r2SCAN molecular dynamics predicts that a knocked-on nitrogen atom in silicon nitride (Si₃N₄) (β-Si₃N₄ structure, on a threefold axis, 3-fold coordinated by Si, 182-atom supercell at 0 K, PKA direction [-0.96 1 -0.04 0.97], 15° from the nearest bond direction, impact parameter 0.5 Å with the Si atom 1.7 Å ahead) has a maximum excursion d_max of the primary knock-on atom (PKA) following a recoil of 11.9 eV of 0.73 Å, a maximum excursion d_max of the primary knock-on atom (PKA) following a recoil of 14.3 eV of 0.86 Å, a maximum excursion d_max of the primary knock-on atom (PKA) following a recoil of 17.2 eV of 1.00 Å, a maximum excursion d_max of the primary knock-on atom (PKA) following a recoil of 20.6 eV of 1.09 Å, a maximum excursion d_max of the primary knock-on atom (PKA) following a recoil of 24.8 eV of 1.20 Å and a maximum excursion d_max of the primary knock-on atom (PKA) following a recoil of 29.7 eV of 1.44 Å.